Calculated properties

| Formula | Space group | Case | Theory | Result |
|---|---|---|---|---|
| AuCu3-type ScIn3 | Pm-3m | (111) surface, ending in ScIn3 over ScIn3 | DFT-r2SCAN | outer atoms move out from slab middle (Sc) -0.16 Å; outer atoms move out from slab middle (In) 0.24 Å |
| Zn4P6N12S | I-43m, cubic | (211) surface, terminated by half a plane of N, with 2 P beneath | DFT-r2SCAN | work function 6.23 eV |